We ran DFT (r2SCAN) on Cd3P2 (Pn-3m) (remark: doubtful) and found that its density of states within about 0.2 eV of the Fermi level is 0.050 states/eV per atom. When TaNbO5 (Pmn21) is calculated with DFT-PBE, the formation energy is -2.77 eV per atom. We ran PET-OMAD-S (machine-learned potential) on Al<sub>4</sub>P<sub>3</sub>As (Amm2, orthorhombic) and found that its shear modulus (Hill average) is 40.35 GPa and its Young's modulus (Hill average) is 103.4 GPa. We ran DFT-PBEsol on GeSb<sub>2</sub>Se<sub>4</sub> (I-4m2, tetragonal) (under 4.5 GPa pressure) and found that its lattice constant a is 5.536 Å, its lattice constant c is 10.85 Å, its density is 6.313 g/cm³, its mean distance to the nearest neighbour is 2.721 Å, its shortest distance from Ge to its first shell of neighbours is 2.657 Å and its longest distance from Ge to its first shell of neighbours is 2.770 Å. When LaRe3Si2 (P6/mmm) is calculated with DFT-PBEsol, the lattice constant a is 5.436 Å, the lattice constant c is 3.998 Å, the density is 12.23 g/cm³, the mean distance to the nearest neighbour is 2.641 Å, the shortest distance from Si to its first shell of neighbours is 2.541 Å and the longest distance from Si to its first shell of neighbours is 2.541 Å. We ran MS2 on Ga2Cu (P-3m1) and found that its density of states within about 0.2 eV of the Fermi level is 0.276 states/eV per atom and its mean Fermi velocity is 10.79 10⁵ m/s. We ran r²SCAN+rVV10 on Cu<sub>3</sub>Sn (P6<sub>3</sub>/mmc, hexagonal) and found that its density of states within about 0.2 eV of the Fermi level is 0.241 states/eV per atom. When Mg<sub>4</sub>SSe<sub>2</sub>Te (Cm, monoclinic) is calculated with DFT (LDA), the theoretical band gap is 1.99 eV.